According to PBEsol, randomly placed interstitial H atoms in CoSi2 (space group Fm-3m) (5.8 per 100 lattice sites) has a typical H–H nearest-neighbor distance of 3.38 angstrom, a typical separation of H from its nearest Co neighbour of 1.47 angstrom, a typical separation of H from its nearest Si neighbour of 1.95 angstrom, a typical Co–Co nearest-neighbor distance of 3.71 angstrom, a typical separation of Co from its nearest Si neighbour of 2.29 angstrom and a typical Si–Si nearest-neighbor distance of 2.61 angstrom. At the HSE06-D3(BJ)//r2SCAN+rVV10 level, the reaction Ru(tmm)(CO)3 → Ru(tmm)(CO)2* + CO (Ru(tmm)(CO)3 = tricarbonyl(trimethylenemethane)ruthenium) at a full inhibitor layer of acetic acid (bound by AcOH + OH* → C2H3O2* + H2O; 0.7 per nm²) on methylated amorphous SiO2 (a model of SiOCH), with 2.8 Si-CH3 and 1.4 OH per nm² (1.45 nm² cell) (remark: not checked against measurements; one patch of a glass that a learned potential made; the slab may have a lower form) shows a reaction energy from the separated reactants to the adsorbed products of 0.85 eV and an energy of the separated products relative to the separated reactants of 1.02 eV. According to r2SCAN, an In atom (bonded to 4 O and 1 H; to 4 O without the defect; 2.15 Å from the defect) at interstitial H (charge -1; as H on metal; nearest metals Zn at 1.6 Å, In at 2.1 Å, Zn at 2.8 Å, In at 3.0 Å and Ga at 3.3 Å) in a-InGaZnO4 (remark: not checked against measurements; a learned potential made the glass; usually not the lowest form at this charge; without the cell's charged background, about 0.2 eV higher per unit of positive charge; with the core hole its sign may differ) has an initial-state chemical shift of the In 1s binding energy from its mean in the defect-free film of -0.17 eV and an initial-state ΔBE(In 1s) vs. the same atom without the defect of -0.02 eV. According to RPBE on r2SCAN+rVV10 geometries, one Mn atom on a free-standing 1H-MoTe2 monolayer with a top-bottom Te vacancy pair at the closest possible separation (remark: not checked against measurements; a trap on the path costs more to leave; assumes that the spin changes freely; leaving the opening costs more) has an Eb for penetration through the sheet, from the landing site of 0.63 eV.